Calculated properties

Q: What does HSE06 hybrid DFT give for the (11-20) surface of BaPdAgZn (R3m) (6.7 Å film) (remark: doubtful: it includes the strain energy of another functional's geometry)?
A: The surface energy is 0.66 J/m².

Task: estimate the r2SCAN meta-GGA result for BaNiO2(100) (Cmcm) (5.6 Å thick film).
Answer: surface energy 1.09 J/m²

Task: estimate the HISS result for BeGeN2(100) (Pna2_1) (12.9 Å thick film) (remark: doubtful: it includes the strain energy of another functional's geometry).
Answer: surface energy 2.33 J/m²

Experiment gives the (001) surface of NaCl (Fm-3m) a surface energy of 0.3 J/m² ((001) face, extrapolated to 0 K, cleavage or contact angle).
Task: estimate the r2SCAN meta-GGA result for rock-salt sodium chloride(001) (8.4 Å thick film).
Answer: surface energy 0.20 J/m²

Q: What does HSE06 hybrid DFT give for the (010) surface of Sr2YSbO6 (P21/c) (8.8 Å film)?
A: The surface energy is 1.26 J/m².

Task: estimate the HSE06 hybrid DFT result for MgZn2Se3(100) (I-4m2) (4.0 Å thick film).
Answer: surface energy 0.32 J/m²

Task: estimate the vdW-DF-C09 result for FeRh2Pt(100) (I-4m2) (3.8 Å thick film) (remark: doubtful: it includes the strain energy of another functional's geometry).
Answer: surface energy 2.92 J/m²

Task: estimate the r2SCAN meta-GGA result for K2VBr6(111) (Fm-3m) (17.6 Å thick film).
Answer: surface energy 0.05 J/m²

Q: What does r2SCAN meta-GGA give for MgPb3S4(10-10) (R-3m) (5.8 Å thick film)?
A: The surface energy is 0.46 J/m².

Task: estimate the r2SCAN meta-GGA result for Mg4Sn3(110) (Immm) (7.9 Å thick film).
Answer: surface energy 0.46 J/m²

Q: What does SG4 give for RhPt2B(100) (Pmmn) (8.3 Å thick film) (remark: doubtful: it includes the strain energy of another functional's geometry)?
A: The surface energy is 2.22 J/m².

Q: What does r2SCAN+SOC give for Mg2Ir3Zn6(100) (C2/m) (8.6 Å thick film)?
A: The surface energy is 1.51 J/m².

Q: What does r2SCAN+SOC give for TaAl(110) (I4_1/amd) (11.1 Å thick film) (remark: doubtful: it includes the strain energy of another functional's geometry)?
A: The surface energy is 2.43 J/m².

Task: estimate the GAM result for CaCuAl(100) (Pnma) (7.0 Å thick film) (remark: doubtful: it includes the strain energy of another functional's geometry).
Answer: surface energy 1.07 J/m²

Q: What does r2SCAN meta-GGA give for In2AlAs2Sb(100) (I-4m2) (10.8 Å thick film)?
A: The surface energy is 0.56 J/m².

Task: estimate the r2SCAN+D4 result for the (101) surface of Mg3Au2In (P4/mmm) (9.5 Å film) (remark: doubtful: it includes the strain energy of another functional's geometry).
Answer: surface energy 1.03 J/m²

Task: estimate the DFT (PBEsol) result for ytterbium dodecaboride(001) (Fm-3m) (3.7 Å thick film).
Answer: surface energy 3.82 J/m²

Q: What does HSE06 hybrid DFT give for beta-Mn-type Mo3Al2C(001) (3.4 Å thick film) (remark: doubtful: it includes the strain energy of another functional's geometry)?
A: The surface energy is 2.65 J/m².

Task: estimate the r2SCAN+SOC result for Y3Au2Ga(110) (P4/mmm) (7.5 Å thick film) (remark: doubtful: it includes the strain energy of another functional's geometry).
Answer: surface energy 1.11 J/m²

Task: estimate the r2SCAN meta-GGA result for the (100) surface of GaAl3BAs5 (Imm2) (3.9 Å film) (remark: doubtful: it includes the strain energy of another functional's geometry).
Answer: surface energy 0.63 J/m²

Q: What does SG4 give for barium metatantalate(010) (C2/m) (7.8 Å thick film) (remark: doubtful: it includes the strain energy of another functional's geometry)?
A: The surface energy is 0.70 J/m².

Task: estimate the SevenNet-l3i5 (machine-learned potential) result for aluminum diboride(10-11) (P6/mmm) (14.2 Å thick film).
Answer: surface energy 1.28 J/m²

Q: What does revTPSS give for K2HfH6(10-10) (P-62m) (10.9 Å thick film) (remark: doubtful: it includes the strain energy of another functional's geometry)?
A: The surface energy is 0.40 J/m².

Q: What does r2SCAN meta-GGA give for Ag5Te2Se(010) (C2/c) (13.4 Å thick film)?
A: The surface energy is 0.23 J/m².

Task: estimate the PET-OMat-S (machine-learned potential) result for Ga3Al2P4Sb(010) (Imm2) (7.9 Å thick film).
Answer: surface energy 0.67 J/m²

Task: estimate the HSE06 hybrid DFT result for ruthenium monoboride(100) (Immm) (8.7 Å thick film) (remark: doubtful: it includes the strain energy of another functional's geometry).
Answer: surface energy 2.81 J/m²

Task: estimate the PET-OMat-S (machine-learned potential) result for MoCo3(100) (Pmmn) (4.0 Å thick film).
Answer: surface energy 2.44 J/m²

Task: estimate the Stillinger-Weber (force field) result for HgZnTe2(110) (I-42d) (6.7 Å thick film).
Answer: surface energy 0.56 J/m²

Q: What does r2SCAN meta-GGA give for W4Mo5(110) (I4/mmm) (13.3 Å thick film)?
A: The surface energy is 3.19 J/m².

Q: What does r2SCAN meta-GGA give for Ni2AuIn2(100) (P4/mbm) (3.4 Å thick film)?
A: The surface energy is 1.34 J/m².

Q: What does DFT (PBEsol) give for the (0001) surface of Co3Pd (P63/mmc) (8.2 Å film)?
A: The surface energy is 2.26 J/m².

Task: estimate the PET-MAD-S 1.6 (machine-learned potential) result for Sc4Au3Ge(10-10) (R-3m) (6.8 Å thick film).
Answer: surface energy 1.31 J/m²